Computed values

When solid Fe2(C4H14NSi2)4 (C4H14NSi2 has SMILES C[SiH](C)[N-][SiH](C)C) (molecular solid, P-1, 1 f.u. per primitive cell) is calculated with rev-vdW-DF2 (remark: the crystal's bond lengths may be wrong, to judge by measurements), the mean Fe-N bond length is 1.946 Å, the mean bridged Fe-Fe distance is 2.476 Å, the shortest intermolecular Si-Si contact is 4.12 Å, the shortest intermolecular H-H contact is 2.26 Å and the shortest intermolecular Si-H contact is 3.28 Å.